Q: What does r²SCAN give for a neutral tungsten-on-titanium antisite defect (6-fold site) in W2Ti2C3 (space group R3m) (28-atom cell)?
A: The mean outward NN displacement Δr around the defect is -0.011 angstrom and the max. displacement of host atoms is 0.047 angstrom.